Computed values

Task: estimate the r²SCAN+rVV10 result for tetragonal TiH2(101) deposited on brownmillerite-type Ca2Al2O5(110).
Answer: closest atomic contact across the interface 1.87 Å and interfacial dipole 1.13 eV

Q: What does r²SCAN+rVV10 give for orthorhombic NiSi(001) deposited on orthorhombic Ca3VN3(100)?
A: The closest atomic contact across the interface is 1.80 Å and the interfacial dipole is 2.88 eV.